DFT results

Calculations on Zr in place of one Rh atom 0.7 Å below the stepped Rh(211) surface with BEEF-vdW on rescaled rev-vdW-DF2 geometries (remark: the same calculation in rev-vdW-DF2 missed its lab check on pure metals) yield a substitutional energy of Zr at the Rh site (μ_Zr and μ_Rh from the pure solids) of -2.62 eV and a segregation energy E_seg with respect to the same type of site at a depth of 4.5 Å (negative if this site is favoured) of -0.59 eV.

Calculations on wurtzite AlN:Si with 6.25% cation-site substitution and 2.08% of cation sites vacant for charge compensation ((0001) film, biaxial strain ε = -2%, one Al44Si3N48 quasirandom cell, lowest-lying unconstrained +P to −P path found, 48 f.u.) with HSE06 on r2SCAN+rVV10 geometries (remark: not checked against measurements) yield a ferroelectric switching barrier of 75.6 meV per formula unit.

Calculations on a Ga atom (bonded to 4 O; 3.29 Å from the defect) at an O vacancy holding two H (charge 0; as two H on metals; the missing O was bonded to 1 In and 2 Ga; nearest metals Ga at 2.0 Å, Ga at 2.1 Å, In at 2.4 Å, In at 2.9 Å and Ga at 3.6 Å) in non-crystalline In-Ga oxide of metal composition In:Ga = 2:1 with r²SCAN (remark: such values missed their lab check; a learned potential made the glass) yield a NQCC C_Q for Ga-71 of 14.7 MHz and an asymmetry parameter of the nuclear quadrupole interaction of 0.62.

With HSE, we obtain for the N interstitial (N_{i}) in theta-Al2O3 (most stable configuration on the diffusion path) (remark: a rival form or path lies close; not checked against measurements) a charge-state -3 relaxation volume, Fermi level pinned to the valence band edge of 16.1 Å^3 and a charge-state -3 relaxation volume, Fermi level pinned to the conduction band edge of -5.8 Å^3.